First-principles data

We ran HSE06-D3(BJ) on r2SCAN+rVV10 geometries on a single HF molecule on suspended graphene with a one-ring hexavacancy whose 6 edge carbons are substituted by oxygen (remark: r2SCAN+rVV10 missed its lab check on the few such cases measured; partly strain, at r2SCAN+rVV10's lattice constant) and found that its Ea for membrane permeation (from the physisorbed state) is 0.168 eV.